DFT results

When Ag2InGaSe2Te2 (C2, #5) (under biaxial strain of +1% in the (001) plane) is calculated with HSE, the unit cell dimension a is 8.975 angstrom, the b is 12.07 angstrom, the lattice parameter c is 6.217 angstrom, the mass density is 5.648 g/cm^3, the average nearest-neighbor distance is 2.589 angstrom and the min. Se–1NN distance is 2.454 angstrom.
When KGeSb (P3m1) is calculated with r²SCAN, the unit cell dimension a is 4.162 angstrom, the lattice parameter c is 6.386 angstrom, the mass density is 4.047 g/cm^3 and the average nearest-neighbor distance is 2.954 angstrom.
When MoSeTe (R3m, #160) (under biaxial strain of +1.5% in the (0001) plane) is calculated with rev-vdW-DF2, the unit cell dimension a is 3.477 angstrom, the lattice parameter c is 20.04 angstrom, the mass density is 7.184 g/cm^3, the average nearest-neighbor distance is 2.618 angstrom, the min. Mo–1NN distance is 2.561 angstrom and the longest center-to-vertex distance in the Mo coordination polyhedron is 2.733 angstrom.
When Cu3Co4Ge2 (P-3m1, #164) is calculated with r²SCAN, the unit cell dimension a is 3.998 angstrom, the lattice parameter c is 7.452 angstrom, the mass density is 9.200 g/cm^3 and the average nearest-neighbor distance is 2.421 angstrom.